Calculated properties

a molecularly adsorbed ethylbenzene layer on molybdenum (110) (1.12 nm² cell, PhEt: ethylbenzene) was studied in r2SCAN+rVV10//rev-vdW-DF2 (remark: not checked against measurements), where its coverage-averaged adsorption energy at 0.9/nm², per adsorbate, negative when stable equals -2.95 eV, its coverage-averaged adsorption energy at 1.8/nm², per adsorbate, negative when stable equals -2.85 eV and its coverage-averaged adsorption energy at 2.7/nm², per adsorbate, negative when stable equals -2.40 eV.
CH₃ adsorbed on Si-terminated tetragonal WSi₂(112) (simulation cell of 1.24 nm² in the surface plane) was studied in r2SCAN+rVV10//rev-vdW-DF2 (remark: not checked against measurements; the surface itself rearranges; at best metastable in rev-vdW-DF2), where its coverage-averaged adsorption energy at 11.3/nm², per adsorbate, negative when stable equals -1.70 eV.
Within RPBE//rev-vdW-DF2, an overlayer of CH₃ on Si-terminated Mo₅Si₃(110) (simulation cell of 1.01 nm² in the surface plane) (remark: not checked against measurements) is found to have a coverage-averaged adsorption energy at 10.9/nm², per adsorbate, negative when stable of -1.13 eV.
Within rev-vdW-DF2, NH₃ adlayer on the Ru(101̄5) surface (simulation cell of 1.35 nm² in the surface plane) (remark: at best metastable in rev-vdW-DF2; the program warned about an electronic state) is found to have a coverage-averaged adsorption energy at 8.9/nm², per adsorbate, negative when stable of -0.64 eV.
Within RPBE//rev-vdW-DF2, cyclohexa-1,3-diene on the Rh(111) surface (1.01 nm² cell, chd: 1,3-cyclohexadiene) (remark: not checked against measurements; at best metastable in rev-vdW-DF2; a forced packing, past saturation) is found to have a coverage-averaged adsorption energy at 5.0/nm², per adsorbate, negative when stable of 1.78 eV.
Within rev-vdW-DF2, an adlayer of vtms on Al-terminated θ-CuAl2(001) (1.46 nm² cell, vtms: vinyltrimethylsilane, SiC5H12) (remark: not checked against measurements; a forced packing, past saturation) is found to have a coverage-averaged adsorption energy at 4.8/nm², per adsorbate, negative when stable of 0.57 eV.
Within optB88-vdW//rev-vdW-DF2, an overlayer of NO on Si-terminated TiSi(210) (b < c < a setting) (simulation cell of 0.97 nm² in the surface plane) (remark: not checked against measurements; the surface itself rearranges; at best metastable in rev-vdW-DF2; lies above a mixture of thinner and denser layers in rev-vdW-DF2) is found to have a coverage-averaged adsorption energy at 8.2/nm², per adsorbate, negative when stable of -2.48 eV and a coverage-averaged adsorption energy at 10.3/nm², per adsorbate, negative when stable of -2.22 eV.
an adlayer of NO on Si-terminated ZrSi2(021) (axes c < a < b) (0.92 nm² cell) was studied in r2SCAN+rVV10//rev-vdW-DF2 (remark: not checked against measurements; the surface itself rearranges), where its coverage-averaged adsorption energy at 1.1/nm², per adsorbate, negative when stable equals -2.88 eV, its coverage-averaged adsorption energy at 8.7/nm², per adsorbate, negative when stable equals -2.55 eV and its coverage-averaged adsorption energy at 9.8/nm², per adsorbate, negative when stable equals -2.46 eV.